DFT results

3C-SiC (F4̄3m), C-C pair (C_Si–C_Si), 3C polytype, charge +1, spin 1/2, about Cs symmetry, nucleus: Si with 4 C at 1.88 to 1.92 Å, 4.3 Å from the atom with the most spin by DD-PBE0 on HSE06 geometries (remark: the isotropic part lacks core polarization) → isotropic part of the ²⁹Si hyperfine tensor -12.9 MHz, axial component b of the ²⁹Si hyperfine tensor (A∥ = a + 2b) -2.06 MHz
diamond cubic Si (Fd3̄m), Bi-Se pair (Bi_Si–Se_Si), charge 0, spin 1/2, about C3v symmetry, nucleus: Si with 4 Si at 2.36 Å, 3.66 Å from the atom with the most spin, mean of 6 alike by PBEsol on HSE06 geometries (remark: probably depends on the cell's size; the isotropic part lacks core polarization) → isotropic part of the ²⁹Si hyperfine tensor -11.9 MHz, axial component b of the ²⁹Si hyperfine tensor (A∥ = a + 2b) -0.55 MHz
β-Si₃N₄, C-Si pair (C_N–Si_N), charge -1, spin 1/2, on the N site with 3 Si at a mean 1.73 Å and the N site with 3 Si at a mean 1.73 Å, about C1 symmetry, nucleus: Si with 1 C at 1.95 Å and 3 Si at 2.11 to 2.19 Å, part of the defect, 2.11 Å from the atom with the most spin by r2SCAN on HSE06 geometries (remark: this charge is never the stable one; the isotropic part lacks core polarization) → isotropic part of the ²⁹Si hyperfine tensor -36.1 MHz, axial component b of the ²⁹Si hyperfine tensor (A∥ = a + 2b) -9.12 MHz
zinc-blende Si₀.₅Ge₀.₅, Nb atom occupying a Si lattice site, an ordered alloy, charge -1, spin 1, about Td symmetry, nucleus: Si with 4 Ge at 2.40 Å, 6.79 Å from the atom with the most spin, mean of 12 alike, the higher in isotropic coupling's size of 2 such by HSE (remark: the isotropic part lacks core polarization) → isotropic part of the ²⁹Si hyperfine tensor 0.60 MHz, axial component b of the ²⁹Si hyperfine tensor (A∥ = a + 2b) 0.04 MHz
quartz (SiO₂) (P3₂21), Zr-Zr pair (Zr_Si–Zr_Si), charge +1, spin 1/2, about C1 symmetry, nucleus: Si with 4 O at 1.59 to 1.63 Å, 3.5 Å from the atom with the most spin by r2SCAN on HSE06 geometries (remark: the isotropic part lacks core polarization) → isotropic part of the ²⁹Si hyperfine tensor 4.36 MHz, axial component b of the ²⁹Si hyperfine tensor (A∥ = a + 2b) -0.40 MHz